formula, symmetry, system, method, remark, ⁹¹Zr dipolar hyperfine term T (A∥ = a_iso + 2T) [MHz]
monoclinic ZrO2, P2_1/c, "O vacancy defect, charge -1, spin 1/2, on the O site with 4 Zr at a mean 2.21 Å, about C1 symmetry, nucleus: Zr with 6 O at 2.07 to 2.26 Å, 3.43 Å from the atom with the most spin", r2SCAN on HSE06 geometries, "hardly checked against measurements for such a metal; the orbital term is left out, and may be large; the isotropic part lacks core polarization; in a test radical the isotropic part was over 25% off the all-electron value", -4.36